Formula; Case; Functional; Deformation energy of the surface [eV]; Deformation energy of the adsorbate [eV]; Interaction energy of the deformed adsorbate and surface [eV]; Nonlocal dispersion term of the adsorption energy [eV]
BMe3 adsorbed on bare W(110); undissociated, 0.88 molecules/nm²; r2SCAN+rVV10; 0.25; 1.89; -3.89; -0.57